Calculations on SrAu2Zn2 in I4/mmm with optPBE-vdW (remark: without LO-TO splitting) yield a highest zone-center phonon of 141 cm-1. With r2SCAN meta-GGA, we obtain for PdTiZr in No. 129 (remark: without LO-TO splitting) a highest zone-center phonon of 294 cm-1. Calculations on Al3PSb2 in Imm2 with DFT (PBEsol) (remark: without LO-TO splitting) yield a highest zone-center phonon of 410 cm-1. Calculations on NbVO5 in Ama2 (+2.4% biaxial strain in the (001) plane) with r2SCAN meta-GGA (remark: without LO-TO splitting) yield a highest zone-center phonon of 1047 cm-1. With r2SCAN meta-GGA, we obtain for C54 Al2Ru (+1% (100) biaxial strain) (remark: without LO-TO splitting) a highest zone-center phonon of 468 cm-1. With r2SCAN meta-GGA, we obtain for In2Te5 in I4/m (-4.5% biaxial strain in the (001) plane, other dimensions held) (remark: without LO-TO splitting) a highest zone-center phonon of 197 cm-1. Calculations on ScBi2SbS6 in P1 (-2.4% uniaxial strain along [001]) with r2SCAN meta-GGA (remark: without LO-TO splitting) yield a highest zone-center phonon of 357 cm-1. Calculations on SrLiAs in No. 129 with DFT-LDA (remark: without LO-TO splitting) yield a highest zone-center phonon of 401 cm-1. With DFT (PBEsol), we obtain for ordered PtSe0.5S0.5 in No. 69 (under uniaxial strain of -0.75% in the [100] direction) (remark: without LO-TO splitting) a highest zone-center phonon of 400 cm-1. With r2SCAN meta-GGA, we obtain for Pt2Si in I4/mmm (remark: without LO-TO splitting) a highest zone-center phonon of 333 cm-1. With DFT (PBEsol), we obtain for Sn3GeSe4 in Cm (at 1.5 GPa) (remark: without LO-TO splitting) a highest zone-center phonon of 227 cm-1. With vdW-DF2, we obtain for BaAsO3 in No. 225 (remark: without LO-TO splitting) a highest zone-center phonon of 465 cm-1. Calculations on PbAg2SrCl6 in No. 148 (+1.5% strain along [1-100], no Poisson relaxation) with HSE06 hybrid DFT (remark: without LO-TO splitting) yield a highest zone-center phonon of 219 cm-1. With r2SCAN meta-GGA, we obtain for Ti4C5 in No. 87 (with the lattice vectors of Ti4O5) (remark: without LO-TO splitting) a highest zone-center phonon of 710 cm-1. With DFT (PBEsol), we obtain for CsLi2BiBr6 in R-3 (remark: without LO-TO splitting) a highest zone-center phonon of 256 cm-1. Calculations on ordered Mg0.25Zn0.75S0.5Te0.5 in No. 160 with PET-OMAD-S+D3(BJ) (machine-learned potential) (remark: without LO-TO splitting) yield a highest zone-center phonon of 342 cm-1. Calculations on Al7N3Sb4 in No. 146 with r2SCAN meta-GGA (remark: without LO-TO splitting) yield a highest zone-center phonon of 574 cm-1. With HSE06 hybrid DFT, we obtain for Sn4Au2Pd in No. 166 (remark: without LO-TO splitting) a highest zone-center phonon of 174 cm-1. With GAM, we obtain for In3AlAs2Sb2 in Pmm2 (+1% uniaxial strain along [010]) (remark: without LO-TO splitting) a highest zone-center phonon of 296 cm-1. Calculations on KSbS2 in No. 15 with r2SCAN meta-GGA (remark: without LO-TO splitting) yield a highest zone-center phonon of 335 cm-1. Calculations on LiPdSr2N in No. 123 with PET-MAD-S 1.6 (machine-learned potential) (remark: without LO-TO splitting) yield a highest zone-center phonon of 602 cm-1. With MACE-MPA-0 (machine-learned potential), we obtain for Hg2GeTe4 in No. 121 (remark: without LO-TO splitting) a highest zone-center phonon of 192 cm-1. With PET-OMat-S (machine-learned potential), we obtain for Pt2Hf2Mg in No. 71 (remark: without LO-TO splitting) a highest zone-center phonon of 377 cm-1. Calculations on ScYCO in No. 186 with HSE06 hybrid DFT (remark: without LO-TO splitting) yield a highest zone-center phonon of 657 cm-1. With DFT-LDA, we obtain for PbO in No. 62 (-3% (100) biaxial strain) (remark: doubtful; without LO-TO splitting) a highest zone-center phonon of 504 cm-1. With r2SCAN meta-GGA, we obtain for ordered Mo1.5W1.5Pt in No. 155 (with the lattice vectors of Ta3Mo3Pt2) (remark: without LO-TO splitting) a highest zone-center phonon of 218 cm-1. Calculations on GaAuTe2 in No. 1 (-0.5% (001) biaxial strain) with rVV10 (remark: without LO-TO splitting) yield a highest zone-center phonon of 219 cm-1. Calculations on RbSbTe2 in No. 166 with PET-OMat-S (machine-learned potential) (remark: without LO-TO splitting) yield a highest zone-center phonon of 146 cm-1. Calculations on IrRuTiMg in No. 216 (+1% (111) biaxial strain) with DFT (PBEsol) (remark: without LO-TO splitting) yield a highest zone-center phonon of 353 cm-1. Calculations on Ni3Mo in No. 166 with EAM (force field) (remark: without LO-TO splitting) yield a highest zone-center phonon of 285 cm-1. With r2SCAN meta-GGA, we obtain for B11 TiAu in P4/nmm (remark: without LO-TO splitting) a highest zone-center phonon of 287 cm-1. With PBE0, we obtain for ZnRb2SiTe4 in No. 121 (remark: without LO-TO splitting) a highest zone-center phonon of 368 cm-1.